DFT results

La₃Ag₂Al₇ (R3̄m)
functional: r2SCAN+D4
density of states N(E) averaged over approximately EF ± 0.4 eV: 0.376 states/eV per atom

YCo4Ni8 (C2/m), neutral Co vacancy, 26-atom cell
functional: DFT (PBEsol)
density of states N(E) averaged over approximately EF ± 0.4 eV: 1.390 states/eV per atom
spin polarization around the Fermi energy: -63.16 %
total spin moment per cell: 18.56 μ_B
highest spin magnetic moment among all atomic sites: 1.633 μ_B

Al₃BN₂P₂ (P3m1), Vac_{P}⁰ center (3-fold site), 32 atoms/cell
functional: DFT (r2SCAN)
density of states N(E) averaged over approximately EF ± 0.4 eV: 0.105 states/eV per atom

L12 CrPt3 (Pm-3m), Ru substituting for Cr, 1 in 8
functional: hybrid DFT (HSE06)
density of states N(E) averaged over approximately EF ± 0.4 eV: 0.660 states/eV per atom
spin polarization around the Fermi energy: 27.38 %
highest spin magnetic moment among all atomic sites: 3.637 μ_B